DFT results

monoclinic BaAu(SeO3)2 (space group C2/c, No. 15); r²SCAN; C11: 26.7 GPa; C12: 22.9 GPa; C13: 20.0 GPa; C22: 112 GPa; C23: 65.1 GPa; C33: 87.4 GPa
triclinic C8H8N4S (space group P-1, No. 2); r2SCAN+rVV10; C44: 3.2 GPa; C55: 14.5 GPa; C66: 5.6 GPa; C14: -1.5 GPa; C15: -3.3 GPa; C16: -2.8 GPa
monoclinic TiGe2O6 (space group C2/c, No. 15); r²SCAN; C46: -4.2 GPa
monoclinic Ca8AgGa2 (space group C2/m, No. 12); r²SCAN; C44: 25.2 GPa; C55: 9.8 GPa; C66: 23.2 GPa; C15: -4.0 GPa; C25: -0.1 GPa; C35: -1.7 GPa
triclinic SbS8Cl3 (space group P-1, No. 2); r2SCAN+rVV10; C11: 20.1 GPa; C12: 6.3 GPa; C13: 8.6 GPa; C22: 18.1 GPa; C23: 5.5 GPa; C33: 19.2 GPa
tetragonal indium bismuthide (space group I4/m, No. 87); r2SCAN+rVV10; C11: 81.1 GPa; C12: 18.0 GPa; C13: 31.3 GPa; C33: 89.1 GPa; C44: 0.1 GPa; C66: 11.8 GPa
triclinic Dy(IO3)3·2H2O (space group P-1, No. 2); r2SCAN+rVV10; C44: 19.0 GPa; C55: 16.3 GPa; C66: 23.9 GPa; C14: 2.6 GPa; C15: -2.4 GPa; C16: 4.8 GPa
monoclinic Ca2InRuO6 (space group P21/c, No. 14); r²SCAN; C46: 2.2 GPa